DFT results

* tetragonal Ba<sub>3</sub>SiO<sub>5</sub>(112)/cubic Gd<sub>2</sub>O<sub>3</sub>(110): r2SCAN+rVV10 work of separation 1.19 J/m², shortest distance across 2.27 Å, interface dipole -1.21 eV
* P3121 BaZnO2(01-12) on Fm-3m PbS(100): r2SCAN+rVV10 work of separation 0.99 J/m², shortest distance across 2.19 Å, interface dipole -0.15 eV
* ZnO(0001) with a Pt<sub>2</sub>Ge overlayer: r²SCAN interface energy 1.02 J/m²
* L12 NbIr<sub>3</sub>(110)/hexagonal CuScO<sub>2</sub>(11-20): r2SCAN+rVV10 (remark: this method failed a lab check: work of separation) work of separation 2.24 J/m²
* fluorite-type NiSi<sub>2</sub>(110)/monoclinic Bi<sub>2</sub>In<sub>4</sub>S<sub>9</sub>(100): r2SCAN+rVV10 (remark: this method failed a lab check: work of separation) work of separation 0.48 J/m²
* tetragonal TiAlN<sub>2</sub>(001) [rock salt (100)]/tetragonal AlInP<sub>2</sub>(100) [zincblende (110)]: r2SCAN+rVV10 shortest distance across 2.60 Å, interface dipole -2.78 eV
* I4/mmm MoSi2(001) on F-43m InSb(110): r2SCAN+rVV10 with HSE06 band edges (remark: this method failed a lab check: a barrier's change between two metals on one substrate) electron barrier -0.20 eV, hole barrier 0.29 eV
* α-Ge<sub>3</sub>N<sub>4</sub>(10-10)/orthorhombic Sr<sub>2</sub>Ta<sub>2</sub>O<sub>7</sub>(010): r2SCAN+rVV10 work of separation 1.86 J/m², shortest distance across 1.82 Å, interface dipole 1.96 eV
* Ge/SiGe (84.375% Ge) on Si<sub>0.1875</sub>Ge<sub>0.8125</sub>(001): HSE06 with spin–orbit coupling electron barrier from the first layer into the second 0.030 eV, hole barrier from the first layer into the second 0.161 eV, computed first layer's gap 0.710 eV, computed second layer's gap 0.901 eV
* tetragonal BaTiO<sub>3</sub>(100)/tetragonal BaSrTi<sub>2</sub>O<sub>6</sub>(110) [perovskite (100)]: r2SCAN+rVV10 work of separation 2.63 J/m², shortest distance across 2.03 Å
* InAsSb (18.75% Sb)/InAs on AlP<sub>0.125</sub>Sb<sub>0.875</sub>(001): HSE06 with spin–orbit coupling electron barrier from the first layer into the second -0.051 eV, hole barrier from the first layer into the second 0.243 eV, computed first layer's gap 0.113 eV, computed second layer's gap 0.304 eV
* hexagonal CaAgP(0001)/hexagonal Sc<sub>2</sub>O<sub>2</sub>S(0001): r2SCAN+rVV10 work of separation 0.59 J/m², shortest distance across 2.38 Å, interface dipole -0.59 eV